| Formula | Symmetry | Functional | Result | measured |
|---|---|---|---|---|
| La₃HfSb₅ | P6₃/mcm | r²SCAN+rVV10 | crystal density 7.85 g/cm3; formation energy ΔEcp relative to the most competing phases -37 meV/atom; atomization energy per atom 4.92 eV/atom; density of states at the Fermi level 0.30 per eV per atom | - |
| antiferroelectric sodium cyanide | Pmmn | r2SCAN meta-GGA | crystal density 1.72 g/cm3; formation energy ΔEcp relative to the most competing phases 191 meV/atom; atomization energy per atom 4.79 eV/atom | NaCN (cubic, Fm-3m): density = 1.596 g/cm³ (293 K) |
| Ag2SrZrO4 | C2/m | GGA-PBE | crystal density 5.55 g/cm3; formation energy ΔEcp relative to the most competing phases 61 meV/atom; atomization energy per atom 5.20 eV/atom | - |
| Na₃Cu(PO₄)₂ | C2/m | r2SCAN meta-GGA | crystal density 3.46 g/cm3; formation energy ΔEcp relative to the most competing phases 34 meV/atom; atomization energy per atom 4.70 eV/atom | - |
| SrHg₃ | P6₃/mmc | GGA-PBE | crystal density 10.11 g/cm3; formation energy ΔEcp relative to the most competing phases -35 meV/atom; atomization energy per atom 0.96 eV/atom; density of states at the Fermi level 0.58 per eV per atom | - |
| Hg₄Cd₆S₉ | C2 | r2SCAN meta-GGA | crystal density 5.96 g/cm3; formation energy ΔEcp relative to the most competing phases 23 meV/atom; atomization energy per atom 2.40 eV/atom | - |
| Cs₂La₃SbTe₄ | R-3m | r²SCAN+rVV10 | crystal density 5.31 g/cm3; formation energy ΔEcp relative to the most competing phases 4 meV/atom; atomization energy per atom 4.41 eV/atom | - |
| Ti₂MnCo₂Sb₃ | P3m1 | r2SCAN meta-GGA | crystal density 7.15 g/cm3; formation energy ΔEcp relative to the most competing phases 97 meV/atom; atomization energy per atom 4.17 eV/atom; density of states at the Fermi level 0.24 per eV per atom | - |
| TiMn3Pt4 | Pm-3m | r2SCAN meta-GGA | crystal density 13.85 g/cm3; formation energy ΔEcp relative to the most competing phases 138 meV/atom; atomization energy per atom 5.32 eV/atom; density of states at the Fermi level 0.44 per eV per atom | - |
| Rb₂TlInTe₄ | I-42m | r²SCAN+rVV10 | crystal density 5.71 g/cm3; formation energy ΔEcp relative to the most competing phases 3 meV/atom | - |
| lutetium chloride | Pnma | r²SCAN+D4 | crystal density 4.91 g/cm3 | LuCl3 (monoclinic, C2/m): density = 3.98 g/cm³ (298 K, X-ray density) |
| Sm4Fe3PdO12 | P-1 | r2SCAN meta-GGA | crystal density 7.49 g/cm3; formation energy ΔEcp relative to the most competing phases 26 meV/atom; density of states at the Fermi level 0.01 per eV per atom | - |
| Ba₃P₁₄ | P-1 | r²SCAN+rVV10 | crystal density 3.11 g/cm3; atomization energy per atom 3.86 eV/atom | - |
| RbK₂Ag₃As₂ | R-3m | r²SCAN+rVV10 | crystal density 4.83 g/cm3; formation energy ΔEcp relative to the most competing phases -15 meV/atom; atomization energy per atom 2.72 eV/atom | - |
| Mg2P2O7·2H2O | Imm2 | r2SCAN meta-GGA | crystal density 2.52 g/cm3; formation energy ΔEcp relative to the most competing phases 31 meV/atom; atomization energy per atom 4.80 eV/atom | - |
| ScMoC₂ | P6₃/mmc | r2SCAN meta-GGA | crystal density 5.93 g/cm3; formation energy ΔEcp relative to the most competing phases 147 meV/atom; atomization energy per atom 6.53 eV/atom; density of states at the Fermi level 0.36 per eV per atom | - |